DFT results

PBE predicts that I₂O₃Si₂ in P321 has a net moment of 0.00 μB/atom.
HSE06 gives BaCsF₃ in R3c a volume of 25.3 Å³/atom.